First-principles data

Within PBE, a neutral vacant Al site (VAl) (site 3 of 3) in indium gallium aluminum nitride (InGa2Al3N6) in Cm (36-atom cell) is found to have a total spin moment ms of the cell of 3 μ_B and a maximum site-projected spin moment of 0.450 μ_B.
Bi substituting for Te (BiTe) (site 1 of 4) in WMo3Se4Te4 in P3m1 (1 in 12) was studied in HSE06 (remark: doubtful), where its total spin moment ms of the cell equals 0.500 μ_B and its maximum site-projected spin moment equals 0.068 μ_B.
Au substituting for Mg (AuMg) (site 2 of 2) in MgTiGeO5 in Amm2 (1 in 6) was studied in PBEsol, where its total spin moment ms of the cell equals 1 μ_B and its maximum site-projected spin moment equals 0.378 μ_B.
Within PBE, Ge substituting for Fe in rhombohedral BiFeO3 in R3c (1 in 6) (remark: doubtful: the moment doesn't fit the electron count, so bands are partly filled on this k-mesh) is found to have a total spin moment ms of the cell of 4.186 μ_B and a maximum site-projected spin moment of 3.709 μ_B.
Within PBEsol+U, a neutral vacant Ti site (VTi) (site 2 of 3) in ordered Zr0.25Ti0.75O2 in Pm (24-atom cell) is found to have a total spin moment ms of the cell of 2 μ_B.
A neutral Sc vacancy in ScAlN2 in R3m (28-atom cell) was studied in LDA, where its total spin moment ms of the cell equals 3 μ_B and its maximum site-projected spin moment equals 0.743 μ_B.
I substituting for Te (ITe) in ordered MgS0.75Te0.25 in P3m1 (1 in 4) was studied in LDA (remark: doubtful), where its total spin moment ms of the cell equals 0.003 μ_B and its maximum site-projected spin moment equals 0.000 μ_B.
Within PBEsol, Si substituting for Al (SiAl) in nickel aluminum fluoride (NiAlF5) in C2/m (1 in 4) (remark: doubtful) is found to have a total spin moment ms of the cell of 0.375 μ_B and a maximum site-projected spin moment of 1.553 μ_B.
Fe substituting for Mo (FeMo) in a sheet of molybdenum disulfide (25% Fe) was studied in rSCAN, where its total spin moment ms of the cell equals 2 μ_B and its maximum site-projected spin moment equals 2.246 μ_B.
Nb substituting for Hf (NbHf) in hafnium titanium zirconium oxide (HfTiZr2O8) in I-42m (1 in 5) was studied in PBEsol, where its total spin moment ms of the cell equals 1 μ_B and its maximum site-projected spin moment equals 0.448 μ_B.
Ta substituting for Ti (site 1 of 2) in MgCdTi2O6 in R3 (1 in 8) was studied in PBEsol, where its total spin moment ms of the cell equals 0.999 μ_B and its maximum site-projected spin moment equals 0.128 μ_B.
B substituting for Ge (BGe) (site 2 of 2) in ordered Ge0.5Si0.5O2 in Pmmm (1 in 6) was studied in PBEsol (remark: doubtful), where its total spin moment ms of the cell equals 0.210 μ_B and its maximum site-projected spin moment equals 0.032 μ_B.
Within r2SCAN+D3(BJ), N substituting for O (NO) (6-fold site) in Mg2H2O3 in P-3m1 (1 in 12) is found to have a total spin moment ms of the cell of 1 μ_B and a maximum site-projected spin moment of 0.566 μ_B.
Within PBE, vanadium substituting for Sn in hafnium tin oxide (HfSnO4) in P-4m2 (1 in 4) is found to have a total spin moment ms of the cell of 0.972 μ_B and a maximum site-projected spin moment of 0.849 μ_B.
A neutral vacant O site (VO) (site 2 of 3) in tungsten titanium oxide (WTi3O8) in Cmmm (24-atom cell) was studied in HSE06, where its total spin moment ms of the cell equals 4 μ_B and its maximum site-projected spin moment equals 0.482 μ_B.
A neutral Ga-on-As antisite (site 2 of 6) in In3GaAl2As6 in P3m1 (36-atom cell) was studied in PBEsol+D3(BJ) (remark: doubtful: the moment doesn't fit the electron count, so bands are partly filled on this k-mesh), where its total spin moment ms of the cell equals 0.556 μ_B and its maximum site-projected spin moment equals 0.060 μ_B.
A neutral vacant Ge site (VGe) in Zn2SnGeO6 in R3 (40-atom cell) was studied in PBEsol, where its total spin moment ms of the cell equals 4 μ_B and its maximum site-projected spin moment equals 0.304 μ_B.
A neutral vacant Al site (VAl) in aluminum nitride (36-atom cell) was studied in PBEsol (remark: doubtful), where its total spin moment ms of the cell equals 3.001 μ_B.
As substituting for Se (AsSe) (site 1 of 3) in Hf2TiS3Se3 in P3m1 (1 in 12) was studied in PBE+D3(BJ) (remark: doubtful), where its total spin moment ms of the cell equals 0.333 μ_B and its maximum site-projected spin moment equals 0.048 μ_B.
V substituting for Sn in TiSnS4 in P3m1 (1 in 4) was studied in LDA (remark: doubtful: the moment doesn't fit the electron count, so bands are partly filled on this k-mesh), where its total spin moment ms of the cell equals 0.778 μ_B and its maximum site-projected spin moment equals 0.588 μ_B.
Al substituting for Mg (AlMg) in Cs2Mg2Br3I3 in P-6m2 (1 in 6) was studied in PBEsol, where its total spin moment ms of the cell equals 0.997 μ_B and its maximum site-projected spin moment equals 0.235 μ_B.
N substituting for O (site 3 of 3) in thortveitite-type In2Ge2O7 in C2/m (1 in 21) was studied in mBJ, where its total spin moment ms of the cell equals 1 μ_B and its maximum site-projected spin moment equals 0.625 μ_B.
Within rev-vdW-DF2, the neutral H interstitial (H_i) in InGa3Se3S in P3m1 (32-atom cell) (remark: doubtful: the moment doesn't fit the electron count, so bands are partly filled on this k-mesh) is found to have a total spin moment ms of the cell of 0.556 μ_B and a maximum site-projected spin moment of 0.086 μ_B.
Within LDA, a neutral vacant Na site (VNa) in NaLaOSe in R3m (28-atom cell) (remark: doubtful) is found to have a total spin moment ms of the cell of 0.467 μ_B and a maximum site-projected spin moment of 0.095 μ_B.